Simulation summary

Calculations on Cu2InGaO4 in P-3m1 with GW (G0W0 from PBE) yield a computed min. direct gap of 2.314 eV.
Calculations on Sr3CaMn2O8 in P4mm with PBE+U yield a maximum spin magnetic moment on a single atom of 3.010 μ_B.